First-principles data

[HSE06 on r²SCAN geometries] amorphous indium-zinc oxide (2:1 In:Zn), In atom (bonded to 6 O; 3.76 Å from the defect) at an O vacancy holding one H (charge -1; as H on metal; the missing O was bonded to 3 In; nearest metals In at 1.7 Å, In at 1.9 Å, In at 2.2 Å, In at 3.3 Å and In at 3.7 Å) (remark: such values missed their lab check, which had only other elements; a learned potential made the glass; it may ionize in a larger cell; metals trap two of the electrons, and in HSE06 such forms are almost never as stable as charge +1; the sign means little, as η is near 1): nuclear quadrupole interaction constant C_Q(¹¹⁵In) = 191 MHz
[LAK on r²SCAN geometries] amorphous indium-zinc oxide (1:1 In:Zn), Zn atom (bonded to 4 O at 1.99 to 2.01 Å), defect-free, melt-quenched sample 7 (remark: such values missed their lab check; a learned potential made the glass): zinc-67 quadrupolar coupling C_Q = 10.7 MHz
[r²SCAN+rVV10] α-cristobalite SiO2(101) with 4.9 single silanols per nm², band of the O-H stretch of hydrogen-bonded OH bonded to Si (the higher in wavenumber of 2 such; one mode per cell) at the reacting site after the step O-Ru(C5H5)(CO)2* + H2O → O-Ru(OH)(CO)2* + CpH (earlier: RuCpEt(CO)2 binds at O-H and loses Et as C2H6), 1.6 nm² cell (remark: the product may have lower forms): average length of the stretching bonds = 0.972 Å, Cartesian interatomic force constant along the bond = 45.6 eV/Å², H-bond contact distance between H and O = 2.09 Å
[rev-vdW-DF2] reaction Me-amd* → CH3CNCH3* + CH3N* on Co/Si-terminated CoSi2(110), Me-amd: N,N'-dimethylacetamidinate (remark: not checked against measurements): energy change of the surface reaction, each species adsorbed on its own = -0.64 eV
[DFT-r2SCAN] molybdenum disulfide, sulfur recoil atom, 2H, bonded to 3 Mo, 150-atom periodic cell, 0 K, lattice optimised with r2SCAN+rVV10, four-index PKA direction [-0.18 -0.82 1 0.12], 50° from the closest bond, path 0.8 Å from the Mo atom lying 3.9 Å ahead, ER = 24.8 eV (single run) (remark: not checked against measurements): max. PE over trajectory frames (perfect lattice taken as zero) = 20.67 eV
[r²SCAN on r²SCAN+rVV10 geometries] clean Pd(111) surface, surface Pd atom (bonded to 9 Pd, and to N of the adsorbate; 0.1 Å above the adsorbate-free surface's top heavy atom; one of 4 alike) beside the adsorbed product of the step N2H4 → NH2* + NH2* (N2H4 dissociates at its N-N bond), at a coverage of 0.95/nm² (remark: the product may have lower forms): ground-state QTAIM charge of Pd = 0.14 e, net Bader charge of the core-ionized palladium atom, core-hole charge included = 0.28 e
[r²SCAN+rVV10] Si(100)-(2×1):H with one H per dimer atom, etch step H2O2(g) → H2O (near the surface, with no covalent bond to it) + O (on the site's neighbour Si and the site's own Si), with the surface's Si-Si (the named bond) parted (the first reaction of H2O2 near the Si-Si back bond of (*Si)2(*SiH)Si(OH)), periodic slab with a lateral area of 1.18 nm² (remark: this method missed its lab check on barriers; a lower path may exist; another bond may react more easily): E_act (adsorbed reactants → TS) = 0.76 eV, transition state energy ETS referenced to the free reactants = 0.25 eV, activation energy of the reverse reaction = 5.64 eV
[DFT-r2SCAN] amorphous gallium-zinc oxide (5:1 Ga:Zn), O atom (bonded to 3 Ga; 3.85 Å from the defect) at interstitial H (charge +1; as a hydroxyl; nearest metals Ga at 2.4 Å, Zn at 2.6 Å, Ga at 2.6 Å, Zn at 3.1 Å and Ga at 3.1 Å) (remark: not checked against measurements; a learned potential made the glass; includes a lasting rearrangement of the glass; without the cell's charged background, about 0.2 eV higher per unit of positive charge; with the core hole its sign may differ): initial-state O 1s core-level binding energy shift relative to the O average in the defect-free film = 0.51 eV, O 1s binding energy shift without final-state effects, relative to the same atom in the absence of the defect = 0.16 eV
[transition-state theory on r²SCAN+rVV10 with RPBE's prefactor] single adatom of Sn at a step of type A (square microfacet) on Co(0001) (remark: this method missed its lab check on barriers): rate constant k(25 °C) per path for descent of the step by hopping = 26 s⁻¹, rate constant k(100 °C) per path for descent of the step by hopping = 3200 s⁻¹, rate constant k(250 °C) per path for descent of the step by hopping = 790000 s⁻¹, rate constant k(400 °C) per path for descent of the step by hopping = 1.7e+07 s⁻¹
[harmonic transition-state theory on optB88-vdW//rev-vdW-DF2] CHNH(ads) → HCN(ads) + H(ads) on Al-terminated NiAl(100) (remark: the same calculation in rev-vdW-DF2 missed its lab check on barriers): log10(kf/s⁻¹) at 200 °C = -6.3, log10(kf/s⁻¹) at 300 °C = -2.8, log10(kf/s⁻¹) at 400 °C = -0.3, 300 °C reverse rate constant per site at unit coverages, log10(k/s⁻¹) = -1.7
[DD-r²SCAN + one-dimensional multiphonon theory with HSE06 coupling] alpha-alumina [R3̄c, No. 167], platinum incorporated on the aluminum sublattice (Pt_Al), net magnetization 2 μB (q = -1), 1 μB (q = -2) (remark: one charge is never the lowest (negative U); from an extrapolated curve; other routes probably dominate; such values missed their lab check badly, and real capture can be far faster): σn(T = 300 K) for direct multiphonon capture of an electron at a defect of charge -1 = 5.3e-20 cm²
[harmonic transition-state theory on r²SCAN+rVV10//rev-vdW-DF2] SiHCl₃* dissociation into SiHCl₂* and Cl* on Si-terminated TaSi₂(101̄2) with 6.5 preadsorbed I atoms per nm², simulation cell of 1.53 nm² in the surface plane (remark: the same calculation in rev-vdW-DF2 missed its lab check on clean surfaces' barriers; the surface itself rearranges; the layer rearranges into a higher form than its reference, and a lower one may exist; the search may have missed a lower arrangement of the layer): log10 of the reactive uptake coefficient at 300 °C, excluding site blocking by the layer = -28.9